First-principles data

compound & space group & system & method & density of states N(E) averaged over approximately EF ± 0.2 eV [states/eV per atom] \\
\hline
Sr-Mg-Al compound Sr₃Mg₂Al₄ & C2/m, No. 12 & (0 1 0) slab, 9.6 Å slab & r²SCAN & 0.552 \\
Ti-Al compound TiAl & Pmma, No. 51 & (0 1 0) slab, 13.5 Å slab & GGA-PBEsol & 1.090 \\
VRu3 & P63/mmc & - & r2SCAN+SOC & 1.316 \\
barium magnesium germanide (BaMg₂Ge₂) & I4/mmm, No. 139 & (1 0 0) slab, 4.6 Å slab & rVV10 & 0.383 \\